Calculated properties

Within r²SCAN, monoclinic Sc6P2O in P21/c is found to have a P-site Vzz of -2.54 ×10²¹ V/m², a η of the EFG at P of 0.27, an O-site Vzz of -1.32 ×10²¹ V/m², a η of the EFG at O of 0.85, an abs(CQ) for O of 0.818 MHz and a highest zero-field quadrupole resonance frequency of the O nuclei of 0.222 MHz.
Within r²SCAN, NbFeSi in Pnma is found to have a Si-site Vzz of 0.43 ×10²¹ V/m² and a η of the EFG at Si of 0.09.
Within r²SCAN, tetragonal ZrMnIn5 in P4/mmm is found to have a Zr-site Vzz of -1.64 ×10²¹ V/m², a η of the EFG at Zr of 0.00, an abs(CQ) for Zr of 6.97 MHz, a highest zero-field quadrupole resonance frequency of the Zr nuclei of 2.09 MHz, a Mn-site Vzz of 0.99 ×10²¹ V/m² and a η of the EFG at Mn of 0.00.
tetragonal RuPd4Al5 in P4/mmm was studied in r²SCAN, where its Ru-site Vzz equals 4.03 ×10²¹ V/m², its η of the EFG at Ru equals 0.00, its abs(CQ) for Ru equals 44.8 MHz and its highest zero-field quadrupole resonance frequency of the Ru nuclei equals 13.4 MHz.
Within r²SCAN, Hf7ZrO16 in P-1 is found to have a Zr-site Vzz of 5.54 ×10²¹ V/m², a η of the EFG at Zr of 0.06, an abs(CQ) for Zr of 23.6 MHz and a highest zero-field quadrupole resonance frequency of the Zr nuclei of 7.06 MHz.
Within r²SCAN, Ba3Sr4Mg2 in C2/m is found to have a Mg-site Vzz of -0.50 ×10²¹ V/m², a η of the EFG at Mg of 0.70, an abs(CQ) for Mg of 2.40 MHz and a highest zero-field quadrupole resonance frequency of the Mg nuclei of 0.666 MHz.
Within r²SCAN, antiperovskite Mn3SnN is found to have a N-site Vzz of 0.84 ×10²¹ V/m², a η of the EFG at N of 0.00, an abs(CQ) for N of 0.417 MHz and a highest zero-field quadrupole resonance frequency of the N nuclei of 0.312 MHz.
Within r²SCAN, triclinic PdAg4Au5 in P-1 is found to have a Pd-site Vzz of 2.07 ×10²¹ V/m², a η of the EFG at Pd of 0.29, an abs(CQ) for Pd of 33.0 MHz and a highest zero-field quadrupole resonance frequency of the Pd nuclei of 9.75 MHz.
Within r2SCAN+rVV10, orthorhombic RbLuZnS3 in Cmcm is found to have a Rb-site Vzz of 2.62 ×10²¹ V/m², a η of the EFG at Rb of 0.26, an abs(CQ) for Rb of 8.46 MHz, a highest zero-field quadrupole resonance frequency of the Rb nuclei of 4.28 MHz, a Lu-site Vzz of 9.72 ×10²¹ V/m² and a η of the EFG at Lu of 0.32.
Na2UPu2S6 in C2/m was studied in r2SCAN+rVV10, where its Na-site Vzz equals -0.123 ×10²¹ V/m², its η of the EFG at Na equals 0.24, its abs(CQ) for Na equals 0.310 MHz and its highest zero-field quadrupole resonance frequency of the Na nuclei equals 0.156 MHz.
Within r2SCAN+rVV10, triclinic Ag5InCl12 in P-1 is found to have an In-site Vzz of 7.33 ×10²¹ V/m², a η of the EFG at In of 0.10, an abs(CQ) for In of 137 MHz and a highest zero-field quadrupole resonance frequency of the In nuclei of 22.8 MHz.
Within r²SCAN, tetragonal La2PdAu3Si4 in P-4m2 is found to have a La-site Vzz of 3.08 ×10²¹ V/m², a η of the EFG at La of 0.36, an abs(CQ) for La of 15.3 MHz, a highest zero-field quadrupole resonance frequency of the La nuclei of 3.24 MHz, a Pd-site Vzz of -3.51 ×10²¹ V/m² and a η of the EFG at Pd of 0.00.